Computed values

1. SrCaNI (R3m): HSE06 calculated smallest direct gap 3.15 eV, calculated energy gap including spin-orbit interaction 3.08 eV, calculated direct band gap with SOC 3.14 eV
2. intermetallic CuAuZn₃ (P2₁/m): r2SCAN C_abs/V of a small sphere in water (400–700 nm) 12 μm²/μm³, C_abs/V of a small sphere in water (700–1350 nm) 3.4 μm²/μm³